Simulation summary

PBEsol gives Hf4MnRh3 (space group P4/mmm) an average DOS within approximately ±0.4 eV of the Fermi level of 0.712 states/eV per atom. r2SCAN gives tetragonal Ti2Cr (space group I4/mmm, tetragonal) an average DOS within approximately ±0.2 eV of the Fermi level of 1.579 states/eV per atom and a Fermi velocity averaged over the Fermi surface of 2.547 10⁵ m/s. PBEsol predicts that H_O in 2H-YCuO2 (1 in 16) has an energy of substitution of 5.32 eV. PBEsol predicts that neutral Au_Pd in rhombohedral Ca4Pd2Au (space group R-3m, rhombohedral) (28-atom cell, from the pure elements) has a formation enthalpy of -0.24 eV. HSEsol predicts that a thin (11-20)-oriented layer of KZrTe2 (about 8 Å thick (on the ordered crystal's own axes)) has an average DOS within approximately ±0.2 eV of the Fermi level of 0.383 states/eV per atom. r2SCAN gives neutral V_Ti in tetragonal BaCa2Ti2H14 (space group I4/mmm, tetragonal) (38-atom cell, from the pure elements) a formation enthalpy of 5.24 eV. PBEsol gives a nanosheet of ordered Sn0.5Ge0.5Se2 an ionisation energy of 5.75 eV. MGGAC predicts that a sheet of HfSSe (space group P21/m) (1 layer) has a CBM depth below vacuum of 5.12 eV. SOGGA gives the L1₂-ordered Pt3Ag (311) surface (5.9 Å film) (remark: doubtful: it includes the strain energy of another functional's geometry) a γ_surf of 2.15 J/m². r2SCAN+rVV10 predicts that neutral Li_i in trigonal Ge2Si (space group P-3m1, trigonal) (24-atom cell, Ge-rich) has a formation enthalpy of 0.38 eV. PET-OMat-S (machine-learned potential) gives monoclinic ordered Ag2FeSnSe3.5S0.5 (space group Pm, monoclinic) (remark: not the ground state) a bulk modulus of 46 GPa. optPBE-vdW predicts that cubic Sr4ScTi3O12 (space group Im-3m, cubic) has an average DOS within approximately ±0.4 eV of the Fermi level of 0.376 states/eV per atom. MS-PBEl gives neutral V_Sb (site 4 of 4) in triclinic ordered In0.625Ga0.375As0.5Sb0.5 (space group P1, triclinic) (32-atom cell, from the pure elements) (remark: doubtful: it includes the strain energy of another functional's geometry) a formation enthalpy of 1.85 eV. LDA gives the rhombohedral Au8AgZn6 (0001) surface (space group R-3, rhombohedral) (10.6 Å film) a work function φ of 4.68 eV. PBEsol gives BaHfAs2 (space group R-3m) an average volume per atom of 25.5 Å³/atom. r2SCAN predicts that Ga5BAs6 (space group P1) has a calculated max. energy gap near EF of 0.518 eV and a calculated energy gap between occupied and unoccupied states of 0.518 eV.